{"compound": "Al2GaAgIr2Ti3", "space_group": "No. 38", "method": "GAM", "density of states within about 0.2 eV of the Fermi energy [states/eV per atom]": 0.543}
{"compound": "Ca2Pt3Cu", "space_group": "R-3m", "method": "optB86b-vdW", "density of states within about 0.2 eV of the Fermi energy [states/eV per atom]": 0.558}
{"compound": "TiCuIn", "space_group": "P63mc", "system": "on the lattice of HfCuIn", "method": "HSEsol", "density of states within about 0.2 eV of the Fermi energy [states/eV per atom]": 0.260}
{"compound": "WRu3Co2", "space_group": "P-6m2", "method": "AM05", "density of states within about 0.2 eV of the Fermi energy [states/eV per atom]": 1.079, "spin polarisation of the electronic states near the Fermi level [%]": 0.97, "largest single-site spin moment (m_max) [μB]": 1.023}
{"compound": "vanadium diselenide", "space_group": "No. 166", "method": "rVV10+SOC", "density of states within about 0.2 eV of the Fermi energy [states/eV per atom]": 0.537, "largest single-site spin moment (m_max) [μB]": 0.809, "highest atom-resolved orbital moment m_L in absolute value [μB]": 0.014}
{"compound": "Ge2Sn", "space_group": "No. 119", "method": "SCAN", "density of states within about 0.2 eV of the Fermi energy [states/eV per atom]": 0.050}
{"compound": "Nb4C3N", "space_group": "No. 123", "system": "fixed Hf4C3N cell", "method": "r2SCAN meta-GGA", "density of states within about 0.2 eV of the Fermi energy [states/eV per atom]": 0.445}
{"compound": "InCuAg2", "space_group": "No. 25", "method": "PBEsol+SOC", "density of states within about 0.2 eV of the Fermi energy [states/eV per atom]": 0.289, "Fermi-surface average of v_F [10⁵ m/s]": 11.23}
{"compound": "MoTiTa2P4", "space_group": "No. 156", "method": "r2SCAN+SOC", "density of states within about 0.2 eV of the Fermi energy [states/eV per atom]": 0.321}
{"compound": "Ag3Co2Ti3", "space_group": "No. 189", "method": "GGA-PBEsol", "density of states within about 0.2 eV of the Fermi energy [states/eV per atom]": 0.635, "Voigt–Reuss–Hill shear modulus [GPa]": 63.84, "Hill-averaged Young's modulus [GPa]": 168.5, "elastic constant C11 [GPa]": 266.4, "elastic constant C12 [GPa]": 117.7, "elastic constant C13 [GPa]": 93.63}
{"compound": "Au2CaSi2", "space_group": "No. 139", "system": "fixed CaAu2Ge2 cell", "method": "HISS", "density of states within about 0.2 eV of the Fermi energy [states/eV per atom]": 0.246}
{"compound": "α′-InAg3", "space_group": "No. 221", "system": "+5.4% shear deformation between [110] and [001]", "method": "r2SCAN meta-GGA", "density of states within about 0.2 eV of the Fermi energy [states/eV per atom]": 0.289, "Fermi-surface average of v_F [10⁵ m/s]": 12.57, "shear stress τ [GPa]": 1.614}